Calculated properties

| Formula | Symmetry | System | Functional | Calculated lowest direct bandgap [eV] |
|---|---|---|---|---|
| Rb2NiSb2 | - | (100) film, ~7 Å thick, indexed on the ordered crystal's axes | LDA | 0.408 |
| monoclinic RbGeF2Cl (010) | P2_1/m | 12.0 Å thick layer | PBEsol | 3.176 |
| CaThI6 | C2/m | sheet, 2 layers | HSE06+D3(BJ) | 3.714 |
| Ca2PN3 | Cmce | - | r2SCAN | 3.124 |
| orthorhombic LaO2 (010) | Amm2 | 7.4 Å thick layer | LDA | 1.541 |
| tetragonal MgAl2GeN4 (100) | I-42m | 11.3 Å thick layer | N12-SX | 1.007 |
| monoclinic BaWN3 (010) | C2/m | 5.8 Å thick layer | PBEsol | 0.735 |
| trigonal CaTlSbCl6 | P312 | - | HSEsol | 4.067 |
| monoclinic Cs2SrZn2S4 (010) | C2/m | 6.1 Å thick layer | HSE06 | 1.724 |
| orthorhombic CaAg2GeF8 (010) | Cmmm | 11.4 Å thick layer | LDA | 1.779 |
| monoclinic AgAsO3 | C2/m | - | HISS | 2.688 |
| tetragonal Rb2MgCl2Br2 (100) | I4/mmm | 5.0 Å thick layer | HSEsol | 5.378 |